Task: estimate the r²SCAN+U result for alluaudite-like NaCo3(HAsO4)2(AsO4).
Answer: enthalpy of formation -1.49 eV atom⁻¹

Q: What does r²SCAN+rVV10 give for LaY2As3 (space group P-3m1)?
A: The enthalpy of formation is -1.82 eV atom⁻¹.

Q: What does r2SCAN meta-GGA give for NaAgPdF$_{6}$ (space group #163)?
A: The enthalpy of formation is -1.84 eV atom⁻¹.

Q: What does r²SCAN+rVV10 give for C$_{14}$H$_{10}$O$_{10}$ (space group #2)?
A: The enthalpy of formation is -0.62 eV atom⁻¹.

Task: estimate the r2SCAN meta-GGA result for Sr3RuC4 (space group C2/m).
Answer: enthalpy of formation -0.10 eV atom⁻¹

Q: What does r2SCAN meta-GGA give for Hf$_{5}$MoIn$_{2}$ (space group #139)?
A: The enthalpy of formation is -0.14 eV atom⁻¹.

Q: What does r2SCAN meta-GGA give for LiBaF$_{4}$ (space group #2)?
A: The enthalpy of formation is -3.09 eV atom⁻¹.

Q: What does r2SCAN meta-GGA give for Mn$_{4}$Pt$_{15}$Zn (space group #123)?
A: The enthalpy of formation is -0.49 eV atom⁻¹.

Q: What does r2SCAN meta-GGA give for Pd$_{4}$Pt$_{5}$In$_{4}$ (space group #87)?
A: The enthalpy of formation is -0.47 eV atom⁻¹.

Task: estimate the r²SCAN+rVV10 result for CuRhF$_{5}$ (space group #15).
Answer: enthalpy of formation -1.71 eV atom⁻¹

Task: estimate the r²SCAN+rVV10 result for C$_{6}$H$_{16}$In$_{2}$N$_{2}$Se$_{5}$ (space group #15).
Answer: enthalpy of formation -0.30 eV atom⁻¹

Task: estimate the r²SCAN+U result for LiNpCl5 (space group C2/c).
Answer: enthalpy of formation -2.05 eV atom⁻¹

Task: estimate the r2SCAN meta-GGA result for Y$_{2}$Sc$_{2}$O (space group #123).
Answer: enthalpy of formation -1.21 eV atom⁻¹

Task: estimate the r2SCAN meta-GGA result for Sr7Al3N2 (space group Cmmm).
Answer: enthalpy of formation -0.41 eV atom⁻¹

Q: What does r2SCAN meta-GGA give for NpGa$_{2}$ (space group #191)?
A: The enthalpy of formation is -0.55 eV atom⁻¹.

Task: estimate the r²SCAN+U result for LaZn$_{3}$Ti$_{4}$O$_{12}$ (space group #204).
Answer: enthalpy of formation -2.87 eV atom⁻¹